DFT results

| formula | symmetry | system | experimental value | method | remark | result |
|---|---|---|---|---|---|---|
| beta-InSe | P63/mmc | started as P63/mmc | InSe (phase not stated): formation enthalpy -28.2 kcal/mol, or -0.611 eV/atom (298 K, combustion calorimetry) | HSE06+D3(BJ) | doubtful: it includes the strain energy of another functional's geometry | formation energy -0.59 eV atom⁻¹ |
| PdCu2Li2 | R-3m | on the lattice of PdCu2Zn2 | - | r2SCAN meta-GGA | - | average distance from each atom to its closest neighbor 2.537 Å; average distance from the Li site to its 14 nearest neighbors 2.733 Å |
| C6H7NO3 | P21/m, monoclinic | under 6 GPa pressure | - | HLE17 | doubtful | hole eff. mass (directional harmonic avg.) 2.083 m0 |
| MgNbFe2 | Fm-3m, cubic | - | - | r2SCAN meta-GGA | - | formation energy 0.25 eV atom⁻¹ |
| Ba4Cu2Au | P1, triclinic | Cm site ordering | - | DFT (PBEsol) | - | computed energy gap 0.00 eV |
| CSe2 | P63/mmc, hexagonal | - | - | TPSS | - | DOS within ~0.2 eV of E_F 0.588 states/eV per atom |
| Pd2Ge | P63/mmc, hexagonal | - | - | r²SCAN-L | - | mean atomic volume 15.3 Å³/atom |
| BaMn2F6 | P-31m, trigonal | all spins aligned parallel | - | mBEEF | - | max. atomic spin moment m_s 4.642 Bohr magnetons |
| RbKTe5 | Cm, monoclinic | - | - | N12 | doubtful: the gap is so narrow that the bands may be inverted | average electron effective mass 0.17 m0 |
| Li2MnGeSe4 | I-42m, tetragonal | - | - | PET-OMat-S (machine-learned potential) | - | modulus of rigidity (Hill average) 15.25 GPa; isotropic Young's modulus in the Voigt–Reuss–Hill (VRH) scheme 40.01 GPa; C11 52.12 GPa; C12 33.79 GPa; C13 25.89 GPa; C33 46.35 GPa |
| Ta3W6Mo2 | C2/m | - | - | HSE06 hybrid DFT | - | computed energy gap 0.00 eV |
| Cd2Zn2SeTe3 | Fmm2, orthorhombic | - | - | HSE06 hybrid DFT | - | formation energy -0.63 eV atom⁻¹ |